Simulation summary

Pd3Pb2Se2 (R-3m) was studied in DFT (r2SCAN), where its volumetric mass density equals 9.73 g/cm³, its energy relative to competing phases equals 6 meV per atom, its E_coh equals 3.74 eV atom⁻¹ and its total DOS at the Fermi energy equals 0.38 per eV per atom. In experiments on Pd3Pb2Se2 (phase not stated), the density is 10.1 g/cm³ (X-ray density).
tetragonal BeHg3S4 (I-42m) was studied in r2SCAN+rVV10, where its volumetric mass density equals 6.95 g/cm³, its energy relative to competing phases equals 52 meV per atom and its E_coh equals 2.74 eV atom⁻¹.
Within DFT (r2SCAN), tetragonal Zr3GeO8 (I-42m) is found to have a volumetric mass density of 5.96 g/cm³ and an E_coh of 6.89 eV atom⁻¹.
hexagonal MoTaSe2S2 (P-6m2) was studied in r2SCAN+D4, where its volumetric mass density equals 6.75 g/cm³, its energy relative to competing phases equals -2 meV per atom and its total DOS at the Fermi energy equals 0.37 per eV per atom.
Ba2HoNbO6 (Fm-3m) was studied in DFT (r2SCAN), where its volumetric mass density equals 6.95 g/cm³ and its energy relative to competing phases equals -72 meV per atom.
Ba8LaCr7F40 (P1) was studied in r2SCAN+U, where its volumetric mass density equals 4.87 g/cm³ and its energy relative to competing phases equals 27 meV per atom.
trigonal NiMgSb2 (P-3m1) was studied in DFT (r2SCAN), where its volumetric mass density equals 6.41 g/cm³, its energy relative to competing phases equals 84 meV per atom, its E_coh equals 3.13 eV atom⁻¹ and its total DOS at the Fermi energy equals 0.41 per eV per atom.
trigonal NbTi4Ge3 (P-31m) was studied in DFT (r2SCAN), where its volumetric mass density equals 6.37 g/cm³, its energy relative to competing phases equals 12 meV per atom, its E_coh equals 5.30 eV atom⁻¹ and its total DOS at the Fermi energy equals 0.62 per eV per atom.